Computed values

Within DFT-HSE06, a (110) slab of Zr2Ag3 (space group No. 139) (7.1 Å thick) (remark: doubtful: it includes the strain energy of another functional's geometry) is found to have a surface energy per unit area of 1.50 J/m2.
A neutral Ti vacancy in Zn2TiO4 (space group Fd-3m) (28-atom cell, from the pure elements) was studied in DFT-PBEsol, where its ΔEf equals 13.62 eV.
Within N12, Ag substituting for Cu (site 2 of 2) in Cu2ZnSiS4 (space group Pc) (1 in 8) (remark: doubtful: it includes the strain energy of another functional's geometry) is found to have a substitution energy E_sub of 0.53 eV.
Within DFT-r2SCAN, a neutral missing palladium atom (Va_Pd) (site 4 of 5) in ScVPd14 (space group No. 123) (simulation box of 32 atoms) is found to have a DOS within ~0.4 eV of EF of 1.042 states/eV per atom, a spin polarisation of the electronic states near the Fermi level of 17.29 %, a total magnetic moment per cell of 2.599 Bohr magnetons and a maximum site-projected spin moment of 1.698 Bohr magnetons.